Computed values

amorphous phase of In-Ga-Zn-O with 3:1:1 cation stoichiometry, O atom (neighbours Zn at 2.02 Å (which has 4 O), In at 2.10 Å (5 O), In at 2.32 Å (6 O), In at 2.57 Å (7 O); 2.91 Å from the defect) at an O vacancy (charge +1; the missing O was bonded to 2 In and 1 Ga; nearest metals Ga at 1.9 Å, In at 2.2 Å, In at 2.6 Å, In at 3.5 Å and In at 3.7 Å) / LAK on r²SCAN geometries (remark: a learned potential made the glass; it may ionize in a larger cell; this form is never the stable one in HSE06) / net s spin on the atom (in its PAW sphere) 0.007 electrons / net p spin on the atom (in its PAW sphere) 0.039 electrons
tetragonal Hf0.5Zr0.5O2:La,Ta (P42/nmc, 6.25% La and 6.25% Ta relative to all cations), polar-phase (001) in-plane lattice, ε∥ = 0%, this phase in its lowest-energy epitaxial orientation, single quasirandom Hf14Zr14La2Ta2O64 supercell / DFT-LDA (remark: the same calculation in r2SCAN+rVV10 missed its lab check) / mean static permittivity (at fixed strain) 50.6 / static permittivity normal to the film (at fixed strain, with its fourfold axis in the film's plane) 52.3 / lowest principal static permittivity (at fixed strain) 21.5 / middle principal static permittivity (at fixed strain) 49.6 / highest principal static permittivity (at fixed strain) 80.8
SiHCl2 adsorbed on Co/Si-terminated CoSi2(110) / rev-vdW-DF2 (remark: this method missed its lab check) / formation energy (against HCl(g), SiH4(g) and H2(g)) -2.64 eV
surface reaction CH3CHC(O)CHCHCCH* + O* ⟶ CH2CHC(O)CHCHCCH* + OH* on the Mo(110) slab / RPBE//rev-vdW-DF2 (remark: not checked against measurements) / reaction energy (each species adsorbed separately) 0.72 eV
HfSiO4 (space group I41/amd), vacancy of Hf next to interstitial H, charge -1, C1 symmetry, local vibrational mode: the 3rd highest of 3 found about its light atoms, in a phonon gap / RPBE at r²SCAN's lattice (remark: its lab check passed, but had no case like this; further local modes may be missing; may lie within the host's longitudinal optical band) / harmonic wavenumber 699 cm-1
diamond cubic Si (space group Fd-3m), Ge on Si's site next to interstitial N, charge 0, spin 1/2, about Cs symmetry, nucleus: Si with 4 Si at 2.37 to 2.46 Å, 3.31 Å from the atom with the most spin / DD-PBE0 on HSE06 geometries (remark: the isotropic part lacks core polarization) / isotropic ²⁹Si hyperfine coupling a -83.0 MHz / axial ²⁹Si hyperfine coupling b (A∥ = a + 2b) 2.92 MHz
amorphous InGaZnO4 cooled from the melt at 3 K/ps, In atom (bonded to 5 O; to 6 O without the defect; 3.77 Å from the defect) at an O vacancy holding two H (charge +2; as one H on metal and a hydroxyl; the missing O was bonded to 2 In, 1 Ga and 1 Zn; nearest metals Ga at 1.9 Å, Zn at 2.1 Å, In at 2.3 Å, In at 2.5 Å and Zn at 3.3 Å) / HSE06 on r²SCAN geometries (remark: such values missed their lab check, which had only other elements; a learned potential made the glass) / quadrupole coupling C_Q of ¹¹⁵In 323 MHz
an isolated pair of neutral Kr and Tl atoms, lowest electronic state found, classical scattering by the repulsive part of the potential, by centre-of-mass energy / scalar-relativistic r²SCAN (remark: not checked against measurements) / momentum-transfer cross section (at 100 eV) 5.49 Å² / momentum-transfer cross section (at 300 eV) 3.46 Å² / momentum-transfer cross section (at 1000 eV) 1.97 Å² / momentum-transfer cross section (at 3000 eV) 1.07 Å²